Calculations on a neutral scandium vacancy defect (site 1 of 2) in Ag3PdSc3O8 (space group #12) (30-atom cell, from the pure elements) with GGA-PBEsol (remark: doubtful) yield a formation energy E_f of 11.66 eV.
With MACE-MPA-0 (machine-learned potential), we obtain for a neutral oxygen vacancy defect (site 4 of 4) in NbHf2TiO8 (space group #1) (36-atom cell, from the pure elements) a formation energy E_f of 5.96 eV.
Calculations on a neutral tin vacancy defect (site 1 of 2) in Sn2Si6C7Ge (space group #160) (48-atom cell, from the pure elements) with GGA-PBEsol yield a formation energy E_f of 4.14 eV.
With MACE-MPA-0 (machine-learned potential), we obtain for a neutral Pd vacancy in MgRhPdGa (space group F-43m) (32-atom cell, from the pure elements) a formation energy E_f of 1.39 eV.
With r2SCAN meta-GGA, we obtain for a neutral aluminum-on-silver antisite defect in Al2AgTi (space group #119) (36-atom cell, from the pure elements) a formation energy E_f of -1.15 eV.
With AM05, we obtain for a neutral titanium vacancy defect in TiK2S3 (space group #15) (24-atom cell, from the pure elements) (remark: doubtful: it includes the strain energy of another functional's geometry) a formation energy E_f of 5.62 eV.
Calculations on a neutral zinc-on-magnesium antisite defect (12-fold site) in ZnScMg2 (space group #99) (32-atom cell, from the pure elements) with GGA-PBEsol yield a formation energy E_f of -0.07 eV.
With r2SCAN meta-GGA, we obtain for a neutral Hg vacancy (site 1 of 4) in CdHg4S2Se3 (space group Imm2) (30-atom cell, from the pure elements) a formation energy E_f of 2.61 eV.
Calculations on a neutral aluminum vacancy defect in AlIn3P3As (space group #25) (32-atom cell, from the pure elements) with r²SCAN+D4 yield a formation energy E_f of 5.32 eV.
With rMS-RPBEl, we obtain for a neutral palladium-on-gallium antisite defect in Ga2PdY3Mg3 (space group #157) (27-atom cell, from the pure elements) (remark: doubtful: it includes the strain energy of another functional's geometry) a formation energy E_f of -0.12 eV.
Calculations on a neutral tin vacancy defect in Sn3PbBa4O12 (space group #229) (40-atom cell, from the pure elements) with r2SCAN meta-GGA yield a formation energy E_f of 11.89 eV.
Calculations on a neutral copper vacancy defect in Sn2CuAg5 (space group #42) (32-atom cell, from the pure elements) with vdW-DF (remark: doubtful: it includes the strain energy of another functional's geometry) yield a formation energy E_f of -0.02 eV.